When an O atom (bonded to S) of intact adsorbed MeSO3H on bare Cu(111) (coverage 1.14 per nm²) is calculated with r2SCAN ΔSCF on r2SCAN+rVV10 geometries (remark: its lab check passed, but had no case like this), the EB(O 1s) (EF = 0, calibrated to one experimental line) is 532.27 eV.